First-principles data

Vacancy-mediated Ta diffusion on the Ti sublattice in α-titanium (P63/mmc, no. 194) (path: the lowest for long-range travel) was studied in r²SCAN, where its migration energy equals 0.58 eV. A Zn atom (bonded to 4 O; to 5 O without the defect; 2.54 Å from the defect) at interstitial H (charge +1; as a hydroxyl; nearest metals Zn at 2.3 Å, Ga at 2.4 Å, Zn at 2.5 Å, Ga at 2.6 Å and Zn at 3.1 Å) in amorphous multicomponent oxide with In, Ga and Zn cations in a mole ratio of 1:1:4 was studied in HSE06 on r2SCAN geometries (remark: such values missed their lab check; a learned potential made the glass; includes a lasting rearrangement of the glass), where its QCC C_Q for Zn-67 equals 19.3 MHz.